First-principles data

Task: estimate the DFT-r2SCAN result for a Si vacancy with added 2 H near the interface of Si3N4 on Si(001) (3.8 Å into the Si from interface 1) (remark: one site in one model; the defect moves or rebonds away from this site; includes a wider rearrangement of the stack; the carrier is trapped on other atoms nearby; not checked against measurements).
Answer: binding energy (positive if bound) relative to 2 separate atoms of interstitial H 8.5 Å into the Si (Fermi level at mid-gap of Si) 3.74 eV

Task: estimate the DFT-HSE06 result for Pca2₁ HfO2 with 3.12% Al on cation sites and 1.56% F on anion sites (stress-free, one quasi-random Hf31AlO63F cell) (remark: not checked against measurements).
Answer: K_VRH 208 GPa and modulus of rigidity (Hill average) 112 GPa